At the rev-vdW-DF2 level, the bond scission of adsorbed Al(CH₂CHCH₂)(C₂H₅) that gives Al(C₂H₅)* and CH₂CHCH₂* on the Al-terminated (10-11) surface of Ni₂Al₃ (remark: the saddle has no imaginary mode on a rigid slab) shows a Al-C distance in the transition state (breaking bond) of 2.73 Å, a net Bader charge on the adsorbate in the transition state of -1.71 e and a zero-point correction to the forward barrier of -0.01 eV.